Computed values

CH3CH2CH2CH2/Ru(10-15) adsorption system / rev-vdW-DF2 / net Bader charge of the adsorbate: -0.21 e / ΔΦ upon adsorption (1 adsorbate per 1.35 nm²): -0.52 eV / highest-frequency harmonic mode of the adsorbate: 3027 1/cm
CH3C adsorbed on Mo(321) / rev-vdW-DF2 / net Bader charge of the adsorbate: -0.97 e / ΔΦ upon adsorption (1 adsorbate per 1.11 nm²): -0.23 eV / highest-frequency harmonic mode of the adsorbate: 2987 1/cm
acetylacetone (enol) adsorbed on amorphous SiO2 with 4.1 Si-CH3 per nm², coverage 0.69 × 10¹⁴ cm⁻², molecular state / r2SCAN+rVV10 (remark: one small patch, and a learned potential made the glass; at best metastable, as a reacted form is lower in r2SCAN+rVV10) / net Bader charge of the adsorbate: 0.01 e / vacuum energy level shift on adsorption: -0.27 eV